[PET-MAD-S 1.6 (machine-learned potential)] rhombohedral KTlPb₂Cl₆ (R3): compression modulus = 21 GPa
[DFT-HSE06] tetragonal Zr₄CdGa (I422), uniaxial [110] strain of -1%: lowest Γ-point phonon frequency excluding acoustic modes (imaginary reported as negative) = 98.60 cm⁻¹
[mTASK] half-Heusler HfPtGe: average electron effective mass = 0.97 m_0
[DFT-r2SCAN] tetragonal SrCaGa (P4/nmm): enthalpy of formation = -0.32 eV atom⁻¹
[vdW-DF3-opt1] trigonal Ta₂NbMoP₄ (P3m1): D(E) averaged from about 0.2 eV below to about 0.2 eV above EF = 0.321 states/eV per atom
[PET-OMat-S (machine-learned potential)] tetragonal TaVIr₂ (I4̄m2): compression modulus = 261 GPa
[r2SCAN+rVV10] ScTiCo4 (F-43m): average volume per atom = 12.3 Å^3/atom
[rSCAN] cubic ZnZrRuRh (F4̄3m): enthalpy of formation = -0.60 eV atom⁻¹
[DFT-PBEsol] tetragonal LaAgSi (I4₁md), +2.4% biaxial strain parallel to (001), zero out-of-plane strain: lowest Γ-point phonon frequency excluding acoustic modes (imaginary reported as negative) = 68.90 cm⁻¹
[PET-OMat-S (machine-learned potential)] tetragonal IrPt₂Pd (P4/mmm): compression modulus = 230 GPa
[HISS] trigonal GaAlAsSb (P3m1): calculated VBM–CBM gap = 0.63 eV
[PET-OMAD-S (machine-learned potential)] WAlO4 (P21/c): compression modulus = 227 GPa
[PBEsol+U] tetragonal CaZnSi₂N₄ (I4̄): calculated minimum vertical band gap = 3.103 eV
[DFT-r2SCAN] tetragonal SrRuP (P4/nmm), -2.4% (001) biaxial strain: D(E) averaged from about 0.2 eV below to about 0.2 eV above EF = 0.487 states/eV per atom, strain energy = 15.82 meV per atom, avg. in-plane stress (+ = tension) = -4.470 GPa
[PET-OMAD-S (machine-learned potential)] tetragonal LuScZnIn (I4/mmm): Voigt–Reuss–Hill shear modulus = 29.17 GPa, Young's modulus (Voigt–Reuss–Hill average) = 76.89 GPa, maximum zone-centre phonon frequency ω_max of the modelled cell = 189.6 cm⁻¹, mixing energy relative to Sc₂ZnIn and Lu₂ZnIn in the P4/mmm structure = 31.80 meV per atom, νH = 0.318, aggregate compressional wave velocity VP = 3.718 km/s
[DFT-HSE06] tetragonal bismuth orthoniobate (I4₁/a): enthalpy of formation = -2.11 eV atom⁻¹